Compound; System; Method; Remark; Closest F-Ir approach [Å]; q_Bader(F solute) [e]; Δδ_n (normal expansion, relative to clean GB) [Å]
F at the Σ7 (321)[-111] symmetric tilt grain boundary in fcc Ir; substituting for Ir, 3.62 solute atoms per nm²; r²SCAN; the solute changed the boundary's structure; 2.06; -0.66; -0.05